Calculated properties

DFT (r2SCAN) gives a neutral nickel-on-arsenic antisite defect (NiAs) in Zr2NiAsP (space group P63/mmc) (30-atom cell) an average outward relaxation of the first-neighbor shell around the defect of -0.048 Å and a largest host-atom relaxation distance of 0.089 Å.
DFT (r2SCAN) gives a neutral vacant platinum site (VPt) in SrPtAl6 intermetallic (space group P4/mmm) (32-atom cell) an average outward relaxation of the first-neighbor shell around the defect of -0.027 Å and a largest host-atom relaxation distance of 0.053 Å.
DFT (r2SCAN) predicts that a neutral Se-on-Ag antisite (site 2 of 3) in Ag5SnSe6 (space group C2/m) (36-atom cell) has an average outward relaxation of the first-neighbor shell around the defect of -0.025 Å and a largest host-atom relaxation distance of 0.181 Å.
DFT (r2SCAN) predicts that a neutral ruthenium-on-titanium antisite defect (RuTi) in titanium manganese ruthenium silicide TiMnRuSi (space group F-43m) (32-atom cell) has an average outward relaxation of the first-neighbor shell around the defect of -0.003 Å and a largest host-atom relaxation distance of 0.059 Å.
DFT (r2SCAN) gives a neutral vacant selenium site (VSe) (site 1 of 2) in palladium nickel selenide Pd3NiSe6 (space group R3) (30-atom cell) an average outward relaxation of the first-neighbor shell around the defect of -0.023 Å and a largest host-atom relaxation distance of 0.158 Å.
DFT (r2SCAN) gives a neutral Si-on-Cr antisite in CrSi2 (space group Fddd) (36-atom cell) an average outward relaxation of the first-neighbor shell around the defect of 0.021 Å and a largest host-atom relaxation distance of 0.061 Å.
DFT (r2SCAN) predicts that a neutral vacant gold site (VAu) in sodium gold sulfide NaAuS (space group P63/mmc) (24-atom cell) (remark: doubtful: the cell's symmetry or starting geometry may have kept it from a lower structure) has an average outward relaxation of the first-neighbor shell around the defect of -0.031 Å and a largest host-atom relaxation distance of 0.193 Å.
DFT (r2SCAN) predicts that a neutral gold-on-palladium antisite defect (AuPd) in Pd6AuIn8 intermetallic (space group R-3) (30-atom cell) has an average outward relaxation of the first-neighbor shell around the defect of 0.040 Å and a largest host-atom relaxation distance of 0.096 Å.
DFT (r2SCAN) gives a neutral vacant iodine site (VI) (site 1 of 2) in yttrium cobalt iodide Y7CoI12 (space group R-3) (40-atom cell) an average outward relaxation of the first-neighbor shell around the defect of 0.169 Å and a largest host-atom relaxation distance of 0.293 Å.
r2SCAN+D3(BJ) gives a neutral gallium-on-selenium antisite defect (GaSe) (site 1 of 2) in Ga3AlSe2S2 (space group P3m1) (32-atom cell) an average outward relaxation of the first-neighbor shell around the defect of 0.170 Å and a largest host-atom relaxation distance of 0.196 Å.
DFT (r2SCAN) gives a neutral vacant iridium site (VIr) in Sc5Ir3 intermetallic (space group P63/mcm) (32-atom cell) (remark: doubtful: the result may have an error that comes from the set-up or the analysis) an average outward relaxation of the first-neighbor shell around the defect of 0.067 Å.
DFT (r2SCAN) predicts that a neutral vacant strontium site (VSr) (site 2 of 2) in strontium gold phosphide Sr8AuP5 (space group I-4) (28-atom cell) has an average outward relaxation of the first-neighbor shell around the defect of -0.007 Å and a largest host-atom relaxation distance of 1.963 Å.